compound  case  method  remark  ¹⁷O NMR quadrupolar coupling parameter C_Q [MHz]
a-GaZnO (Ga:Zn = 5:1)  O atom (bonded to 4 Ga; to 3 Ga without the defect; 3.07 Å from the defect) at an O vacancy (charge 0; the missing O was bonded to 3 Ga and 1 Zn; nearest metals Ga at 1.6 Å, Ga at 1.8 Å, Ga at 2.1 Å, Zn at 2.7 Å and Ga at 3.5 Å)  HSE06 on r²SCAN geometries  such values missed their lab check; a learned potential made the glass; the sign means little, as η is near 1  2.52
amorphous In-Ga-Zn-O (In:Ga:Zn = 3:2:1)  O atom (bonded to 3 In; 2.36 Å from the defect) at interstitial H (charge -1; as a hydroxyl; nearest metals Ga at 2.4 Å, In at 2.5 Å, In at 2.8 Å, In at 3.0 Å and In at 3.6 Å)  LAK on r²SCAN geometries  such values missed their lab check; a learned potential made the glass; it may ionize in a larger cell; metals trap two of the electrons, and in HSE06 such forms are almost never as stable as charge +1  4.57